First-principles data

Within r²SCAN, cubic MgMnRuGa in F-43m, cubic is found to have an electrons per atom (filled shells, Ga 4p) of 2.8 and a band centre from the Fermi level (filled shells, Ga 4p) of -3.50 eV.